Simulation summary

When a (0 1 0)-oriented TiHf2N2 surface (C2/m) is calculated with r²SCAN, the adsorption energy of whole H2O in r2SCAN is -0.88 eV.